DFT results

BeZnSeTe in R3m, -3% biaxial strain in the (0001) plane, other dimensions held / DFT (PBEsol) / mean nearest-neighbor separation 2.284 angstrom / smallest first-neighbour distance of selenium 2.182 angstrom / distance from Se to its farthest first-shell neighbor 2.393 angstrom
CaSn2Sb2 in P-3m1, on the lattice of CaZn2Sb2 / r2SCAN meta-GGA / mean nearest-neighbor separation 2.910 angstrom / average of the 4 shortest interatomic distances from the Sn site 2.988 angstrom
delta′-niobium nitride, +2% biaxial strain in the (0001) plane, other dimensions held / DFT (PBEsol) / mean nearest-neighbor separation 2.221 angstrom / smallest first-neighbour distance of niobium 2.221 angstrom / distance from Nb to its farthest first-shell neighbor 2.221 angstrom
CdSnSeTe in P3m1, on the lattice of CdZnSeTe / DFT (PBEsol) / mean nearest-neighbor separation 2.554 angstrom / average of the 4 shortest interatomic distances from the Sn site 2.663 angstrom
MoSiC2 in P63mc, on the lattice of ZrSiC2 / r2SCAN meta-GGA / mean nearest-neighbor separation 2.025 angstrom / average of the 4 shortest interatomic distances from the Mo site 2.110 angstrom
Zr₂VCN₂ in P3m1, on the lattice of Ti2VCN2 / r2SCAN meta-GGA / mean nearest-neighbor separation 2.079 angstrom / average of the 6 shortest interatomic distances from the Zr site 2.154 angstrom
ordered Ga₀.₇₅Al₀.₂₅P in P-43m, on the lattice of Ga3AlAs4 / DFT (PBEsol) / mean nearest-neighbor separation 2.453 angstrom / average of the 4 shortest interatomic distances from the P site 2.454 angstrom
MgTe2 in Pa-3, on the lattice of RuTe2 / DFT (PBEsol) / mean nearest-neighbor separation 2.650 angstrom / average of the 6 shortest interatomic distances from the Mg site 2.650 angstrom
RuNbN2 in P-3m1, on the lattice of TaNbN2 / DFT (PBEsol) / mean nearest-neighbor separation 2.110 angstrom / average of the 6 shortest interatomic distances from the Ru site 2.230 angstrom
half-Heusler HfPtGe in F-43m, +2.4% uniaxial strain along [001], other dimensions held / DFT (PBEsol) / mean nearest-neighbor separation 2.668 angstrom / smallest first-neighbour distance of platinum 2.668 angstrom / distance from Pt to its farthest first-shell neighbor 2.668 angstrom
TiHfCO in P4/mmm, on the lattice of TiHfCN / DFT (PBEsol) / mean nearest-neighbor separation 2.200 angstrom / average of the 6 shortest interatomic distances from the O site 2.208 angstrom
zinc-blende CdSe in F-43m, -2.4% uniaxial strain along [001], other dimensions held / DFT (PBEsol) / mean nearest-neighbor separation 2.616 angstrom / smallest first-neighbour distance of selenium 2.616 angstrom / distance from Se to its farthest first-shell neighbor 2.616 angstrom
NaPCO in R3m / r2SCAN meta-GGA (remark: doubtful) / mean nearest-neighbor separation 1.648 angstrom / cell parameter a 4.162 angstrom / lattice constant c 16.19 angstrom / mean radius of the first coordination shell around the phosphorus site 1.579 angstrom
ordered PtTe₀.₇₅S₀.₂₅ in I-42m / DFT (PBEsol) / mean nearest-neighbor separation 2.466 angstrom / cell parameter a 5.363 angstrom / average distance from S to its 4 nearest neighbors 2.409 angstrom / average distance from Te to its 4 nearest neighbors 2.565 angstrom
MoRuRhAl in P4mm, on the lattice of NbRuRhAl / r2SCAN meta-GGA / mean nearest-neighbor separation 2.622 angstrom / average of the 14 shortest interatomic distances from the Mo site 2.882 angstrom
LiHg intermetallic in Pm-3m, on the lattice of LiPb / DFT (PBEsol) / mean nearest-neighbor separation 3.040 angstrom / average of the 8 shortest interatomic distances from the Hg site 3.040 angstrom
Ti₂HfC₂N in I4mm, on the lattice of Ti2VC2N / DFT (PBEsol) / mean nearest-neighbor separation 2.047 angstrom / average of the 6 shortest interatomic distances from the Hf site 2.122 angstrom
LiCd in Fd-3m, on the lattice of LiAl / DFT (PBEsol) / mean nearest-neighbor separation 2.736 angstrom / average of the 8 shortest interatomic distances from the Cd site 2.736 angstrom
Hf₂NbCN₂ in P3m1, on the lattice of Hf2ZrCN2 / DFT (PBEsol) / mean nearest-neighbor separation 2.248 angstrom / average of the 6 shortest interatomic distances from the Nb site 2.283 angstrom
TiNiGe in F-43m, on the lattice of TiPtGe / DFT (PBEsol) / mean nearest-neighbor separation 2.563 angstrom / average of the 8 shortest interatomic distances from the Ni site 2.563 angstrom
TiSiC₂ in P-4m2, -2.4% biaxial strain in the (110) plane, other dimensions held / DFT (PBEsol) / mean nearest-neighbor separation 1.905 angstrom / smallest first-neighbour distance of carbon 1.878 angstrom / distance from C to its farthest first-shell neighbor 1.986 angstrom
sphalerite zinc selenide, +2% biaxial strain in the (111) plane, other dimensions held / DFT (PBEsol) / mean nearest-neighbor separation 2.459 angstrom / smallest first-neighbour distance of zinc 2.459 angstrom / distance from Zn to its farthest first-shell neighbor 2.475 angstrom
MoIrCo2 in P4/mmm, on the lattice of TaIrCo2 / DFT (PBEsol) / mean nearest-neighbor separation 2.612 angstrom / average of the 12 shortest interatomic distances from the Mo site 2.618 angstrom
cadmium carbonate in R-3c, on the lattice of ZnCO3 / DFT (PBEsol) / mean nearest-neighbor separation 1.437 angstrom / average of the 6 shortest interatomic distances from the Cd site 2.118 angstrom
rock-salt MgS in Fm-3m, +3% uniaxial strain along [110], other dimensions held / DFT (PBEsol) / mean nearest-neighbor separation 2.590 angstrom / smallest first-neighbour distance of sulfur 2.590 angstrom / distance from S to its farthest first-shell neighbor 2.629 angstrom
ruthenium zirconium nitride RuZr₃N₄ in I4/mmm, on the lattice of HfZr3N4 / DFT (PBEsol) / mean nearest-neighbor separation 2.260 angstrom / average of the 6 shortest interatomic distances from the Ru site 2.279 angstrom
Mo3NbN4 in P4/mmm, on the lattice of Ti3NbN4 / r2SCAN meta-GGA / mean nearest-neighbor separation 2.127 angstrom / average of the 6 shortest interatomic distances from the Mo site 2.139 angstrom
hcp cadmium in P6₃/mmc, +1.6% uniaxial strain along [0001], other dimensions held / DFT (PBEsol) / mean nearest-neighbor separation 2.937 angstrom / smallest first-neighbour distance of cadmium 2.937 angstrom / distance from Cd to its farthest first-shell neighbor 3.332 angstrom
rock-salt magnesium oxide, +4.5% shear strain between [110] and [001] / DFT (PBEsol) / mean nearest-neighbor separation 2.108 angstrom / smallest first-neighbour distance of magnesium 2.108 angstrom / distance from Mg to its farthest first-shell neighbor 2.109 angstrom
w-boron nitride in P6₃mc, +2% biaxial strain in the (10-10) plane, other dimensions held / DFT (PBEsol) / mean nearest-neighbor separation 1.566 angstrom / smallest first-neighbour distance of boron 1.566 angstrom / distance from B to its farthest first-shell neighbor 1.608 angstrom
ordered Hf₀.₇₅Zr₀.₂₅N in Pm-3m, on the lattice of Hf3TiN4 / DFT (PBEsol) / mean nearest-neighbor separation 2.222 angstrom / average of the 6 shortest interatomic distances from the Zr site 2.222 angstrom
ordered Cd₀.₂₅Zn₀.₇₅O in P-43m, on the lattice of MgZn3O4 / DFT (PBEsol) / mean nearest-neighbor separation 1.952 angstrom / average of the 4 shortest interatomic distances from the Cd site 2.116 angstrom